Simulation summary

the gas-phase ligand exchange WOF4 + Ga(CH3)3 → WO(CH3)F3 + Ga(CH3)2F
functional: ωB97X-D3(BJ)
W-F distance (reacting bond in the first reactant): 1.85 Å
W-F Mayer bond order (reacting bond in the first reactant): 1.02
Hirshfeld charge on the W in the first reactant: 1.01 e
Ga-C distance (reacting bond in the second reactant): 1.97 Å
Ga-C Mayer bond order (reacting bond in the second reactant): 1.03
Hirshfeld charge on the Ga in the second reactant: 0.52 e

WO(OH)F3 + H2O → WO(OH)2F2 + HF TS (protolysis, gas phase), on the singlet surface
functional: ωB97X-D3(BJ)
W-F distance (breaking bond): 2.26 Å
W-F Mayer bond order (breaking bond): 0.35
H-O distance (breaking bond): 1.22 Å
H-O Mayer bond order (breaking bond): 0.48
W-O distance (forming bond): 2.07 Å
W-O Mayer bond order (forming bond): 0.69